Simulation summary

| Formula | Space group | System | Functional | Remark | Calculated E_gap [eV] | experiment |
|---|---|---|---|---|---|---|
| Sb2Te3 (diantimony tritelluride) | C2/m, No. 12 | - | HSE06+D3(BJ) | - | 0.45 | Sb2Te3 (phase not stated): band gap 0.3 eV (thermal gap, slowly crystallized samples; zero gap also reported) |
| La2Ni2GeAs | Amm2 | - | GGA-PBEsol | - | 0.00 | - |
| Ga3Al2N2SbP2 | Cm, No. 8 | - | HSE | - | 0.00 | - |
| InBi (indium monobismuthide) | P-6m2, No. 187 | (11-20) face, 15.4 Å film | HSE | - | 0.00 | - |
| MgRuNiAl | F-43m, No. 216 | - | MVS | - | 0.00 | - |
| TiPtCoCu | P2_1/m, No. 11 | - | GGA-PBEsol | - | 0.00 | - |
| VRuCoGa (110) | F-43m, No. 216 | 8.2 Å film | LDA | - | 0.00 | - |
| GeTe (germanium(II) telluride) | P4/m, No. 83 | - | HISS | - | 0.00 | GeTe (amorphous): optical gap 0.52 eV (298 K, photon energy where absorption coefficient is 100 cm-1) |
| PbSn2S2Se (110) | Cmc2_1, No. 36 | 17.0 Å film | MS0 | doubtful: the cells may differ in a second way, such as a distortion that only some of them made, so their differences needn't come from the stated change | 1.22 | - |
| MgLaPd | P-62m | - | mBEEF | - | 0.00 | - |
| GdCu2Ge2 | I4/mmm, No. 139 | - | HSE03 | - | 0.00 | - |
| Ni2AuCuSn4 | P-3m1, No. 164 | - | GAM | - | 0.00 | - |
| ScTeSe | Cmcm | (010) surface, 7.2 Å film | SOGGA | - | 0.00 | - |
| Ca6Sn2O | P-3m1 | (10-11) surface, 12.3 Å film | HSE | - | 0.00 | - |
| CaFeO2Cl | C2/m | (100) surface, 18.7 Å film | HSE | not the ground state | 2.16 | - |
| HgGeSe (100) | P2_1/m, No. 11 | 15.7 Å film | HSE | - | 0.00 | - |